Simulation summary

formula; system; theory; remark; change in energy [meV/Å²]
heterostructure of monolayer PtSe₂ on polar monolayer CuGaP₂Se₆; polar layer strained to fit √3×√3 on 1×1 cells rotated by 30°, upon reversing its dipole from pointing away from PtSe₂ to pointing toward it; rev-vdW-DF2; "not checked against measurements; sensitive to the choice of valence shells"; -1.27